Calculated properties

CCSD(T)//PBE0-D3(BJ) gives the gas-phase reaction ScCl2(OEt) → ScCl2 + OEt (remark: not checked against measurements) a bond-breaking enthalpy at 298 K of 506.2 kJ/mol.
ωB97M-V//PBE0-D3(BJ) predicts that the gas-phase reaction Hf(OMe)3(OEt) → Hf(OMe)2(OEt) + OMe (remark: not checked against measurements) has a bond-breaking enthalpy at 298 K of 483.0 kJ/mol, a free energy change ΔG for the reaction at 298 K, 1 bar of 428 kJ/mol, a free energy change ΔG for the reaction at 500 K, 1 bar of 387 kJ/mol and a free energy change ΔG for the reaction at 700 K, 1 bar of 346 kJ/mol.
PBE0-D3(BJ) gives the gas-phase reaction Ti(NHMe)4 → Ti(NHMe)3 + NHMe (remark: not checked against measurements) a bond-breaking enthalpy at 298 K of 325.0 kJ/mol and a ΔS(298 K, 1 bar) for the reaction of 172 J/(mol K).
CCSD(T)//PBE0-D3(BJ) predicts that the gas-phase reaction NFCl2 → NFCl + Cl (remark: not checked against measurements) has a bond-breaking enthalpy at 298 K of 147.2 kJ/mol.
PBE0-D3(BJ) gives the gas-phase reaction GeCl4(NHMe2) → GeCl4 + HNMe2 (remark: not checked against measurements) a bond-breaking enthalpy at 298 K of 32.7 kJ/mol and a ΔS(298 K, 1 bar) for the reaction of 162 J/(mol K).
r2SCAN-D4//PBE0-D3(BJ) gives the gas-phase reaction HfCl3(NiPr2) → HfCl3 + NiPr2 (remark: not checked against measurements) a bond-breaking enthalpy at 298 K of 385.0 kJ/mol.
CCSD(T)//PBE0-D3(BJ) predicts that the gas-phase reaction NbF5(PH3) → NbF5 + PH3 (remark: not checked against measurements) has a bond-breaking enthalpy at 298 K of 50.9 kJ/mol.
r2SCAN-D4//PBE0-D3(BJ) gives the gas-phase reaction Cr(CO)5(NH3) → Cr(CO)5 + NH3 (remark: this method missed its lab check) a bond-breaking enthalpy at 298 K of 124.5 kJ/mol.
r2SCAN-D4//PBE0-D3(BJ) predicts that the gas-phase reaction Os(PF3)4 → Os(PF3)3 + PF3 (remark: this method missed its lab check; a ground state's spin is unsure) has a bond-breaking enthalpy at 298 K of 229.4 kJ/mol.
PBE0-D3(BJ) predicts that the gas-phase reaction In(SiH3)Cl2 → InCl2 + SiH3 (remark: not checked against measurements) has a bond-breaking enthalpy at 298 K of 248.8 kJ/mol and a ΔS(298 K, 1 bar) for the reaction of 160 J/(mol K).
ωB97M(2)//PBE0-D3(BJ) predicts that the gas-phase reaction MnCl2 → MnCl + Cl has a bond-breaking enthalpy at 298 K of 434.2 kJ/mol.
r2SCAN-D4//PBE0-D3(BJ) predicts that the gas-phase reaction InH2(NH2) → InH(NH2) + H (remark: not checked against measurements) has a bond-breaking enthalpy at 298 K of 290.8 kJ/mol.